Simulation summary

SnInScHgS6 [I41md, tetragonal] by DFT-HSE06 → theoretical least direct gap 1.99 eV
Ni2Pb2O7 [Fd-3m, cubic] by DFT-r2SCAN → bulk modulus 189 GPa